Computed values

The removal of one surface atom as SiH(g) on initially bare Si(100), with buckled dimers (p(2×2)), after adsorbing 6.8 H per nm² (1.18 nm² cell) was studied in r²SCAN+rVV10 (remark: not checked against measurements; an upper bound), where its energy cost of removal at the easiest site found, with any ligands abstracted from the surface equals 6.92 eV.